| formula | space group | functional | result |
|---|---|---|---|
| PdNi₂AuIn₂ | Cmmm | vdW-DF-C09 | density of states N(E) averaged over approximately E_F ± 0.2 eV 0.614 states/eV per atom |
| SrCuNi2F8 | Cmmm | r²SCAN | V/N 13.1 A^3/atom |
| NaUO3 | Pm-3m | HSE06 | theoretical E_gap 3.43 eV |
| Mg₂Cu₃ZnO₆ | Pm | r2SCAN+rVV10 | enthalpy of formation -1.64 eV atom⁻¹ |